First-principles data

Formula  Symmetry  System  Theory  Result
anatase-type ZrO2  I41/amd, No. 141  -0.5% uniaxial strain along [001]  rigid-ion Morse (force field)  energy relative to the unstrained cell 0.201 meV/atom; uniaxial stress, positive in tension -0.903 GPa
Pb2TiSnO6  Fm-3m  +2% uniaxial strain along [110]  DFT-PBE  energy relative to the unstrained cell 1.823 meV/atom; uniaxial stress, positive in tension 2.668 GPa
GaP  R-3m, No. 166  -1% biaxial strain in the (11-20) plane  GFN1-xTB (tight binding)  energy relative to the unstrained cell 1.954 meV/atom; mean in-plane stress, positive in tension -1.364 GPa
BiSb3Se2Te4  Cm, No. 8  +2.25% uniaxial strain along [010], other dimensions held  PET-MAD-S 1.6+D3(BJ) (machine-learned potential)  energy relative to the unstrained cell 3.212 meV/atom; uniaxial stress, positive in tension 1.416 GPa
InN  -  +2.4% shear strain between [0001] and [1-100]  GFN1-xTB (tight binding)  energy relative to the unstrained cell 0.719 meV/atom; shear stress 0.551 GPa
MgSiN2  R3m, No. 160  -1.5% biaxial strain in the (0001) plane  DFT (LDA)  energy relative to the unstrained cell 6.546 meV/atom; mean in-plane stress, positive in tension -6.658 GPa
GeS  -  2D sheet, +1% biaxial strain in its plane  PET-OMat-S (machine-learned potential)  energy relative to the unstrained cell 1.076 meV/atom; mean in-plane stress, positive in tension 0.408 N/m
MnFeC2O6  R-3, No. 148  +3% biaxial strain in the (0001) plane  PET-OMat-S (machine-learned potential)  energy relative to the unstrained cell 11.97 meV/atom; mean in-plane stress, positive in tension 5.835 GPa
HfO2  P42/nmc  +1.5% biaxial strain in the (001) plane  DFT-PBE  energy relative to the unstrained cell 8.520 meV/atom; mean in-plane stress, positive in tension 8.130 GPa
Ge2CO2  I-4m2  -0.5% biaxial strain in the (001) plane  DFT (LDA)  energy relative to the unstrained cell 0.533 meV/atom; mean in-plane stress, positive in tension -1.462 GPa
HfZrSi2O8  C222, No. 21  -0.5% uniaxial strain along [100]  PET-OMAD-S (machine-learned potential)  energy relative to the unstrained cell 0.177 meV/atom; uniaxial stress, positive in tension -0.971 GPa
InGaSe2  -  2D sheet, +1.5% biaxial strain in its plane  LAK  energy relative to the unstrained cell 3.533 meV/atom; mean in-plane stress, positive in tension 1.132 N/m
In2Ga3N5  R3m, No. 160  +1.5% shear strain between [1-100] and [11-20]  DFT-PBEsol  energy relative to the unstrained cell 0.844 meV/atom; shear stress 1.287 GPa
MgZn7O8  R3m  -1.5% biaxial strain in the (10-10) plane, other dimensions held  PET-OMAD-S (machine-learned potential)  energy relative to the unstrained cell 5.245 meV/atom; mean in-plane stress, positive in tension -4.911 GPa
Ti2W2AlC3  P3m1, No. 156  +2% uniaxial strain along [0001], other dimensions held  PET-OMAD-S (machine-learned potential)  energy relative to the unstrained cell 4.794 meV/atom; uniaxial stress, positive in tension 6.451 GPa
BaSrHfTiO6  Pmmm, No. 47  +1% biaxial strain in the (100) plane  PET-OMAD-S (machine-learned potential)  energy relative to the unstrained cell 2.887 meV/atom; mean in-plane stress, positive in tension 3.462 GPa